Computed values

r2SCAN meta-GGA run on SrMnF5 (P212121, orthorhombic) finished: largest atomic spin magnetic moment = 3.750 Bohr magnetons
r2SCAN meta-GGA run on Cu2ReBr6, sheet finished: largest atomic spin magnetic moment = 2.211 Bohr magnetons